bare Ru(0001) surface, surface Ru atom (bonded to H and 9 Ru; level with the adsorbate-free surface's top heavy atom; one of 2 alike) beside reacted BuSH (split into C4H9S (on Ru) and H (on Ru)), θ = 0.99 nm⁻² / r²SCAN ΔSCF on r²SCAN+rVV10 geometries (remark: its lab check passed, but had no case like this; other products may be lower) / Ru 3d5/2 binding energy (referenced to the Fermi level, calibrated to one measured line) 279.66 eV / Ru 3d5/2 BE shift from the substrate signal -0.33 eV / Ru 3d5/2 initial-state shift vs. the substrate line -0.26 eV / final-state relaxation term in BE(Ru 3d5/2) − BE(substrate Ru 3d5/2) -0.07 eV